Cs2PdO2 in Immm, orthorhombic, on the lattice of Rb2PdO2
functional: LMBJ
hole conductivity effective mass (directional harmonic mean): 1.448 m₀

chalcopyrite MgGeAs2, at 0.5 GPa
functional: WC
hole conductivity effective mass (directional harmonic mean): 0.118 m₀

Mg3ZnSe3Te in Pm, monoclinic
functional: DFT-r2SCAN
hole conductivity effective mass (directional harmonic mean): 0.423 m₀

BaP2O4H4 in Ccce, orthorhombic, -0.5% uniaxial strain along [001]
functional: rev-vdW-DF2
hole conductivity effective mass (directional harmonic mean): 1.512 m₀
E(ε) − E(0): 0.082 meV atom⁻¹
uniaxial normal stress (compression negative): -0.224 GPa

SrInAlSe4 in P4/nbm, tetragonal
functional: DFT-r2SCAN
hole conductivity effective mass (directional harmonic mean): 0.845 m₀

CO2 in P2_1/c, monoclinic
functional: HLE17
remark: doubtful
hole conductivity effective mass (directional harmonic mean): 4.076 m₀

SrCaSnPbTe4 in P2/m, monoclinic, +3% uniaxial strain along [010], other dimensions held
functional: MVS
hole conductivity effective mass (directional harmonic mean): 0.358 m₀

Ta2NbSbO10 in Pm, +4.5% biaxial strain in the (010) plane
functional: DFT-PBEsol
remark: doubtful
hole conductivity effective mass (directional harmonic mean): 5.984 m₀

Sr4CaSnS6 in C2/m, monoclinic
functional: DFT (LDA)
remark: doubtful
hole conductivity effective mass (directional harmonic mean): 2.366 m₀

Au2CdSiS3Se in Cm, monoclinic
functional: WC
hole conductivity effective mass (directional harmonic mean): 0.405 m₀

BaSr2Lu2O6 in I4/mmm, on the lattice of BaSr2Sc2O6
functional: DFT-r2SCAN
hole conductivity effective mass (directional harmonic mean): 2.167 m₀

CaSO in Imm2, orthorhombic
functional: DFT-PBEsol
hole conductivity effective mass (directional harmonic mean): 1.175 m₀